Computed values

formula; space group; functional; electron effective mass m* [m0]
F₇GeRb₃; #127; DFT (r2SCAN); 0.61
ClNpO₈P₂; #12; DFT (r2SCAN); 18.00
CsF₆InTl₂; #166; DFT (r2SCAN); 0.73
Na3SiTe3; P21/c; r2SCAN+rVV10; 0.70
ordered Mg₀.₅Zn₀.₅Te₀.₅Se₀.₅; #160; r2SCAN+rVV10; 0.17
C₈H₈OS₂; #2; r2SCAN+rVV10; 12.00
BaF₆Fe; #139; r2SCAN+U; 1.70
Br₂Se₂U; #2; r2SCAN+rVV10; 31.00
AgF₆K₂Rb₃; #12; DFT (r2SCAN); 0.61
RbBiMo₂O₈ (rubidium bismuth double molybdate); #14; DFT (r2SCAN); 2.80
Al₄Cr₂Mn₃O₁₂; #12; r2SCAN+U; 3.20
ZnIn2GeN4; I-42m; DFT (r2SCAN); 0.10